Computed values

ZnHg2SeTe2 [No. 156] was studied in Stillinger-Weber (force field), where its Hill shear modulus equals 17.19 GPa, its Young's modulus (Voigt–Reuss–Hill average) equals 46.10 GPa, its elastic stiffness c11 equals 75.08 GPa, its elastic stiffness c12 equals 37.57 GPa, its elastic stiffness c13 equals 34.01 GPa and its elastic stiffness c33 equals 73.41 GPa.
Within PET-OMAD-S (machine-learned potential), KCdSbBr5Cl [No. 1] is found to have a Hill shear modulus of 4.74 GPa, a Young's modulus (Voigt–Reuss–Hill average) of 12.58 GPa, a largest normal-mode wavenumber at the simulation cell's Brillouin-zone center of 206.6 1/cm, an E_mix (ref. KCdSbCl6 and KCdSbBr6, both P312) of -0.437 meV per atom, a ν_VRH of 0.328 and a polycrystalline P-wave velocity of 2.199 km s⁻¹.
Within MACE-MPA-0 (machine-learned potential), YTiAl [No. 129] is found to have a Hill shear modulus of 24.22 GPa, a Young's modulus (Voigt–Reuss–Hill average) of 64.53 GPa, an elastic stiffness c11 of 76.87 GPa, an elastic stiffness c12 of 66.97 GPa, an elastic stiffness c13 of 47.89 GPa and an elastic stiffness c33 of 97.49 GPa.
KNaTeCl6 [No. 149] was studied in PET-OMAD-S (machine-learned potential), where its Hill shear modulus equals 3.00 GPa, its Young's modulus (Voigt–Reuss–Hill average) equals 8.17 GPa, its elastic stiffness c11 equals 19.20 GPa, its elastic stiffness c12 equals 12.27 GPa, its elastic stiffness c13 equals 7.54 GPa and its elastic stiffness c33 equals 8.89 GPa.
Within GGA-PBEsol, Y2ScInN4 [No. 123] is found to have a Hill shear modulus of 120.8 GPa, a Young's modulus (Voigt–Reuss–Hill average) of 295.1 GPa, an elastic stiffness c11 of 329.4 GPa, an elastic stiffness c12 of 99.98 GPa, an elastic stiffness c13 of 97.01 GPa and an elastic stiffness c33 of 341.4 GPa.
LiNa2BiBr6 [R3] was studied in PET-MAD-S 1.6 (machine-learned potential), where its Hill shear modulus equals 6.74 GPa, its Young's modulus (Voigt–Reuss–Hill average) equals 17.07 GPa, its elastic stiffness c11 equals 27.40 GPa, its elastic stiffness c12 equals 10.18 GPa, its elastic stiffness c13 equals 5.70 GPa and its elastic stiffness c33 equals 16.34 GPa.
Cu2MgIn2Se5 [No. 8] was studied in MACE-MPA-0+D3(BJ) (machine-learned potential), where its Hill shear modulus equals 17.51 GPa, its Young's modulus (Voigt–Reuss–Hill average) equals 47.69 GPa, its ν_VRH equals 0.362, its polycrystalline P-wave velocity equals 3.934 km s⁻¹, its transverse sound velocity v_t of the polycrystalline aggregate equals 1.831 km s⁻¹ and its Debye temperature from elastic wave velocities equals 210.9 K.
Y3AlC [Pm-3m] was studied in GGA-PBEsol, where its Hill shear modulus equals 65.64 GPa, its Young's modulus (Voigt–Reuss–Hill average) equals 155.9 GPa, its elastic stiffness c11 equals 178.8 GPa, its elastic stiffness c12 equals 35.31 GPa, its elastic stiffness c44 equals 61.88 GPa and its ν_VRH equals 0.187.
In4B2As3Sb3 [No. 156] was studied in PET-MAD-S 1.6 (machine-learned potential), where its Hill shear modulus equals 18.48 GPa, its Young's modulus (Voigt–Reuss–Hill average) equals 49.67 GPa, its elastic stiffness c11 equals 63.06 GPa, its elastic stiffness c12 equals 39.80 GPa, its elastic stiffness c13 equals 41.21 GPa and its elastic stiffness c33 equals 131.6 GPa.
Within PET-OMat-S (machine-learned potential), W4CuAl5 [P4/mmm] is found to have a Hill shear modulus of 41.84 GPa, a Young's modulus (Voigt–Reuss–Hill average) of 114.9 GPa, an elastic stiffness c11 of 174.3 GPa, an elastic stiffness c12 of 164.6 GPa, an elastic stiffness c13 of 103.7 GPa and an elastic stiffness c33 of 276.2 GPa.
Within PET-OMat-S (machine-learned potential), GaAlNSb [Cc] is found to have a Hill shear modulus of 54.56 GPa, a Young's modulus (Voigt–Reuss–Hill average) of 135.2 GPa, a ν_VRH of 0.239, a polycrystalline P-wave velocity of 5.499 km s⁻¹, a transverse sound velocity v_t of the polycrystalline aggregate of 3.221 km s⁻¹ and a Debye temperature from elastic wave velocities of 403.1 K.
Within PET-OMat-S (machine-learned potential), MgCdGe2As4 [No. 82] is found to have a Hill shear modulus of 25.90 GPa, a Young's modulus (Voigt–Reuss–Hill average) of 66.27 GPa, an elastic stiffness c11 of 76.28 GPa, an elastic stiffness c12 of 38.61 GPa, an elastic stiffness c13 of 38.40 GPa and an elastic stiffness c33 of 68.09 GPa.
CaMg2NAs [P4/mmm] was studied in GGA-PBEsol, where its Hill shear modulus equals 65.87 GPa, its Young's modulus (Voigt–Reuss–Hill average) equals 155.0 GPa, its elastic stiffness c11 equals 166.8 GPa, its elastic stiffness c12 equals 57.79 GPa, its elastic stiffness c13 equals 27.04 GPa and its elastic stiffness c33 equals 164.7 GPa.
V2In2N [No. 166] was studied in MACE-MPA-0 (machine-learned potential) (remark: doubtful: the cell is unstable against strain in DFT), where its Hill shear modulus equals 39.38 GPa, its Young's modulus (Voigt–Reuss–Hill average) equals 103.7 GPa, its elastic stiffness c11 equals 151.2 GPa, its elastic stiffness c12 equals 69.91 GPa, its elastic stiffness c13 equals 55.05 GPa and its elastic stiffness c33 equals 188.1 GPa.
Within MACE-MPA-0 (machine-learned potential), Ag2LaYSe4 [No. 10] is found to have a Hill shear modulus of 14.05 GPa, a Young's modulus (Voigt–Reuss–Hill average) of 38.55 GPa, a ν_VRH of 0.372, a polycrystalline P-wave velocity of 3.345 km s⁻¹, a transverse sound velocity v_t of the polycrystalline aggregate of 1.512 km s⁻¹ and a Debye temperature from elastic wave velocities of 172.1 K.
Within SevenNet-l3i5 (machine-learned potential), ZnCuP2O7 [No. 1] is found to have a Hill shear modulus of 36.31 GPa, a Young's modulus (Voigt–Reuss–Hill average) of 94.29 GPa, a ν_VRH of 0.298, a polycrystalline P-wave velocity of 5.650 km s⁻¹, a transverse sound velocity v_t of the polycrystalline aggregate of 3.029 km s⁻¹ and a Debye temperature from elastic wave velocities of 445.5 K.
Within GGA-PBEsol, Ba3Be2As4 [No. 12] is found to have a Hill shear modulus of 29.24 GPa, a Young's modulus (Voigt–Reuss–Hill average) of 71.76 GPa, a ν_VRH of 0.227, a polycrystalline P-wave velocity of 3.956 km s⁻¹, a transverse sound velocity v_t of the polycrystalline aggregate of 2.351 km s⁻¹ and a Debye temperature from elastic wave velocities of 263.5 K.
Ti4GaIn [P-6m2] was studied in HSE, where its Hill shear modulus equals 69.81 GPa, its Young's modulus (Voigt–Reuss–Hill average) equals 176.6 GPa, its elastic stiffness c11 equals 227.5 GPa, its elastic stiffness c12 equals 117.9 GPa, its elastic stiffness c13 equals 43.16 GPa and its elastic stiffness c33 equals 263.7 GPa.
Within SevenNet-0 (machine-learned potential), BaHfAs2 [R-3m] is found to have a Hill shear modulus of 23.21 GPa, a Young's modulus (Voigt–Reuss–Hill average) of 61.41 GPa, an elastic stiffness c11 of 82.23 GPa, an elastic stiffness c12 of 36.49 GPa, an elastic stiffness c13 of 48.05 GPa and an elastic stiffness c33 of 96.61 GPa.
PtPdTl [C2/m] was studied in PET-OMat-S (machine-learned potential), where its Hill shear modulus equals 33.27 GPa, its Young's modulus (Voigt–Reuss–Hill average) equals 92.02 GPa, its ν_VRH equals 0.383, its polycrystalline P-wave velocity equals 3.349 km s⁻¹, its transverse sound velocity v_t of the polycrystalline aggregate equals 1.458 km s⁻¹ and its Debye temperature from elastic wave velocities equals 187.4 K.
BaMgAu2Ga2 [No. 164] was studied in MACE-MPA-0 (machine-learned potential), where its Hill shear modulus equals 23.75 GPa, its Young's modulus (Voigt–Reuss–Hill average) equals 62.10 GPa, its elastic stiffness c11 equals 103.5 GPa, its elastic stiffness c12 equals 51.65 GPa, its elastic stiffness c13 equals 29.75 GPa and its elastic stiffness c33 equals 70.69 GPa.
Within PET-OMAD-S (machine-learned potential), VW2CN2 [No. 38] is found to have a Hill shear modulus of 190.4 GPa, a Young's modulus (Voigt–Reuss–Hill average) of 482.8 GPa, a ν_VRH of 0.268, a polycrystalline P-wave velocity of 6.753 km s⁻¹, a transverse sound velocity v_t of the polycrystalline aggregate of 3.804 km s⁻¹ and a Debye temperature from elastic wave velocities of 591.9 K.
Within PET-MAD-S 1.6+D3(BJ) (machine-learned potential), InAl4Sb4As [Cm] is found to have a Hill shear modulus of 27.82 GPa, a Young's modulus (Voigt–Reuss–Hill average) of 71.07 GPa, a ν_VRH of 0.277, an empirically estimated Vickers hardness of 4.201 GPa, a polycrystalline P-wave velocity of 4.448 km s⁻¹ and a transverse sound velocity v_t of the polycrystalline aggregate of 2.469 km s⁻¹.
Tl2SnHg2Te4 [No. 12] was studied in PET-OMAD-S (machine-learned potential), where its Hill shear modulus equals 11.85 GPa, its Young's modulus (Voigt–Reuss–Hill average) equals 30.77 GPa, its ν_VRH equals 0.298, its polycrystalline P-wave velocity equals 2.204 km s⁻¹, its transverse sound velocity v_t of the polycrystalline aggregate equals 1.183 km s⁻¹ and its Debye temperature from elastic wave velocities equals 124.7 K.
Within PET-OMAD-S (machine-learned potential), In4AlAs5 [No. 160] is found to have a Hill shear modulus of 26.04 GPa, a Young's modulus (Voigt–Reuss–Hill average) of 67.46 GPa, an elastic stiffness c11 of 95.20 GPa, an elastic stiffness c12 of 36.80 GPa, an elastic stiffness c13 of 31.75 GPa and an elastic stiffness c33 of 103.2 GPa.
La3Tl3S3Te2Se [No. 8] was studied in PET-OMat-S (machine-learned potential), where its Hill shear modulus equals 14.82 GPa, its Young's modulus (Voigt–Reuss–Hill average) equals 37.69 GPa, its largest normal-mode wavenumber at the simulation cell's Brillouin-zone center equals 216.1 1/cm, its E_mix (ref. LaTlSSe and LaTlSTe, both R3m) equals 1.104 meV per atom, its ν_VRH equals 0.272 and its polycrystalline P-wave velocity equals 2.792 km s⁻¹.
Within PET-OMAD-S (machine-learned potential), BaY3Pd [No. 221] is found to have a Hill shear modulus of 22.97 GPa, a Young's modulus (Voigt–Reuss–Hill average) of 58.67 GPa, an elastic stiffness c11 of 87.17 GPa, an elastic stiffness c12 of 22.20 GPa, an elastic stiffness c44 of 18.16 GPa and a ν_VRH of 0.277.
Within EAM (force field), Fe6CoNi2Pd3 [C2/m] is found to have a Hill shear modulus of 47.82 GPa, a Young's modulus (Voigt–Reuss–Hill average) of 129.8 GPa, a largest normal-mode wavenumber at the simulation cell's Brillouin-zone center of 269.3 1/cm, an E_mix (ref. Fe2NiPd and Fe2CoPd, both Cmmm) of 0.071 meV per atom, a ν_VRH of 0.357 and a polycrystalline P-wave velocity of 4.836 km s⁻¹.
Within GGA-PBEsol, Cs4CuBr3 [No. 65] is found to have a Hill shear modulus of 5.11 GPa, a Young's modulus (Voigt–Reuss–Hill average) of 13.26 GPa, a largest normal-mode wavenumber at the simulation cell's Brillouin-zone center of 80.07 1/cm, a ν_VRH of 0.296, a polycrystalline P-wave velocity of 2.183 km s⁻¹ and a transverse sound velocity v_t of the polycrystalline aggregate of 1.174 km s⁻¹.
InGaAlBAsN3 [No. 1] was studied in r²SCAN, where its Hill shear modulus equals 80.97 GPa, its Young's modulus (Voigt–Reuss–Hill average) equals 207.0 GPa, its largest normal-mode wavenumber at the simulation cell's Brillouin-zone center equals 797.6 1/cm, its E_mix (ref. InGaAlBAs4 and InGaAlBN4, both I-4) equals 230.8 meV per atom, its ν_VRH equals 0.278 and its polycrystalline P-wave velocity equals 6.882 km s⁻¹.
BaSrW2O8 [No. 82] was studied in PET-OMAD-S (machine-learned potential), where its Hill shear modulus equals 27.08 GPa, its Young's modulus (Voigt–Reuss–Hill average) equals 71.25 GPa, its largest normal-mode wavenumber at the simulation cell's Brillouin-zone center equals 910.4 1/cm, its E_mix (ref. BaWO4 and SrWO4, both I41/a) equals 8.918 meV per atom, its ν_VRH equals 0.316 and its polycrystalline P-wave velocity equals 3.952 km s⁻¹.
HgMnSeTe [No. 156] was studied in PET-OMat-S (machine-learned potential) (remark: not the ground state), where its Hill shear modulus equals 12.73 GPa, its Young's modulus (Voigt–Reuss–Hill average) equals 34.48 GPa, its elastic stiffness c11 equals 57.62 GPa, its elastic stiffness c12 equals 33.61 GPa, its elastic stiffness c13 equals 27.11 GPa and its elastic stiffness c33 equals 63.68 GPa.